DFT results

NiCu2 (C2/m) by r2SCAN → mean distance from the Ni site to its 12 nearest neighbours 2.497 Å